DFT results

At the r2SCAN+U level, CsMnO<sub>2</sub> in I-42d shows a density of 4.82 g/cm³, an energy above competing phases of 120 meV/atom and a states at Fermi level of 0.32 per eV per atom.
At the r2SCAN level, GdRu in Pm-3m shows a density of 10.78 g/cm³, a cohesive energy of 5.37 eV/atom and a states at Fermi level of 0.616 per eV per atom.
At the PBE level, RbMnCl<sub>4</sub> in Pm shows a density of 2.70 g/cm³, an energy above competing phases of 34 meV/atom and a cohesive energy of 3.09 eV/atom.
At the r2SCAN level, MgBe<sub>3</sub>H<sub>8</sub> in P-4 shows a density of 0.85 g/cm³, an energy above competing phases of 39 meV/atom and a cohesive energy of 2.74 eV/atom.
According to r2SCAN+rVV10, 2H-MoTe2 in P63/mmc has a density of 7.54 g/cm³, an energy above competing phases of -78 meV/atom and a cohesive energy of 3.94 eV/atom. When it is measured, the density is 7.8 g/cm³ (2H (α)) and the cohesive energy is 4.05 eV per atom (heats of formation).
According to r2SCAN+rVV10, CuZn(OH)<sub>4</sub> in Pc has a density of 3.96 g/cm³, an energy above competing phases of 35 meV/atom and a cohesive energy of 3.75 eV/atom.
According to r2SCAN, lithium tetraborate in Pmn2<sub>1</sub> has a density of 2.69 g/cm³, an energy above competing phases of 78 meV/atom and a cohesive energy of 6.19 eV/atom. Measurements on Li2B4O7 (tetragonal (4mm), I41cd) find a density of 2.439 g/cm³ (single crystal).
According to r2SCAN+rVV10, HfZrSe2S2 in P3m1 has a density of 5.67 g/cm³, an energy above competing phases of 11 meV/atom and a cohesive energy of 5.71 eV/atom.
According to r2SCAN+U, BaSrMn2O6 in P63/mmc has a density of 5.86 g/cm³ and an energy above competing phases of 2 meV/atom.
According to r2SCAN, CsCuNiF<sub>6</sub> in Imma has a density of 4.67 g/cm³, a cohesive energy of 3.90 eV/atom and a states at Fermi level of 0.217 per eV per atom.
According to r2SCAN, Ti<sub>2</sub>BeP in Pmn2<sub>1</sub> has a density of 4.31 g/cm³, an energy above competing phases of -20 meV/atom, a cohesive energy of 5.07 eV/atom and a states at Fermi level of 0.51 per eV per atom.
According to r2SCAN, Ti3Ta6C7Br2 in P3m1 has a density of 10.34 g/cm³, an energy above competing phases of 40 meV/atom, a cohesive energy of 7.43 eV/atom and a states at Fermi level of 0.27 per eV per atom.
At the r2SCAN level, zirconium nitride in P6<sub>3</sub>/mmc shows a density of 7.23 g/cm³, a cohesive energy of 7.19 eV/atom and a states at Fermi level of 0.10 per eV per atom. In the lab, ZrN (NaCl type, Fm-3m) shows a cohesive energy of 7.25 eV per atom. In the lab, ZrN (rocksalt, Fm-3m) shows a density of 7.3 g/cm³ (X-ray density).
According to r2SCAN, CsNaRuO3 in Cmcm has a density of 5.24 g/cm³, an energy above competing phases of 97 meV/atom and a cohesive energy of 4.14 eV/atom.
According to PBE, YPdTl in P-62m has a density of 9.77 g/cm³, an energy above competing phases of 0 meV/atom, a cohesive energy of 3.96 eV/atom and a states at Fermi level of 0.86 per eV per atom.
At the PBE level, Be2B in P-62m shows a density of 2.22 g/cm³, an energy above competing phases of 173 meV/atom, a cohesive energy of 4.41 eV/atom and a states at Fermi level of 0.12 per eV per atom. Experiment gives Be2B (Fm-3m) a density of 1.89 g/cm³ (theoretical density).